Calculated properties

compound  system  functional  remark  result
TiN (100), bare  bis(cyclopentadienyl)nickel adsorbed on a full inhibitor layer of butanethiol (bound by BuSH → C4H9S* + ½ H2; 5.6 per nm²), 1.78 nm² supercell  transition-state theory on optB88-vdW//r2SCAN+rVV10  not checked against measurements; the reference layer relaxed to a lower form; with estimated vibrations  common logarithm of k_des in s⁻¹ for the molecularly adsorbed species leaving intact at 150 °C 11.6; common logarithm of k_des in s⁻¹ for the molecularly adsorbed species leaving intact at 250 °C 12.6
OH-terminated amorphous HfO₂ (6.7 OH nm⁻²)  reaction O-[C3H9Si]* + HfCp(OMe)3 → O-Hf(C5H5)(OMe)2* + [C3H9Si]OMe (HfCp(OMe)3 = (cyclopentadienyl)trimethoxohafnium) at a full inhibitor layer of (dimethylamino)trimethylsilane (bound by SiMe3(NMe2) + H* → SiC3H9* + C2H7N; 2.5 per nm²), 1.19 nm² supercell  rev-vdW-DF2//r2SCAN+rVV10  not checked against measurements; one patch of a glass that a learned potential made  ΔEr for forming the adsorbed products from the non-interacting reactants 0.17 eV
OH-terminated amorphous SiO₂ (4.1 OH nm⁻²)  (1,3-cyclohexadiene)(methylcyclopentadienyl)iridium adsorbed on a full inhibitor layer of (dimethylamino)trimethylsilane (bound by SiMe3(NMe2) + H* → SiC3H9* + C2H7N; 2.8 per nm²), less one molecule per cell,, 1.45 nm² supercell  r2SCAN+rVV10  not checked against measurements; one patch of a glass that a learned potential made; the slab has a lower form  energy change on adsorption of the intact molecule (negative if bound) -0.71 eV
clean (110) surface of tungsten  reaction [C6H6N]* + ZrCl4 → Cl* + [C6H6N]ZrCl3* at a full inhibitor layer of aniline (bound by aniline → C6H6N* + ½ H2; 2.7 per nm²), 1.48 nm² supercell  r2SCAN+rVV10  not checked against measurements; from a constrained structure, not a true saddle  transition-state energy referenced to the reactants at infinite separation -0.93 eV
clean (111) surface of copper  reaction [C4H7O2]* + HfCl4 → Cl* + [C4H7O2]HfCl3* at a full inhibitor layer of butanoic acid (bound by nPrCOOH → C4H7O2* + ½ H2; 6.1 per nm²), less one molecule per cell,, at a gas pressure of 10 Pa, in a 1.48 nm² simulation cell  transition-state theory on r2SCAN+rVV10  not checked against measurements; from a constrained structure, not a true saddle; the top may be a constrained point on the way into the layer; with estimated vibrations  log10 of the first-order pre-exponential factor for reaction of the adsorbed species in s⁻¹ at 250 °C 12.1; decadic logarithm of the rate coefficient in s⁻¹ for reaction out of the adsorbed state at 250 °C 5.3
clean (0001) surface of ruthenium  reaction CCTBA → C12H9Co2O6* + H* (by C-H scission; CCTBA = dicobalt hexacarbonyl tert-butylacetylene) at a full inhibitor layer of butanethiol (bound by BuSH → C4H9S* + ½ H2; 5.7 per nm²), less one molecule per cell,, 1.57 nm² supercell  r2SCAN+rVV10  not checked against measurements  ΔEr for forming the adsorbed products from the non-interacting reactants 1.34 eV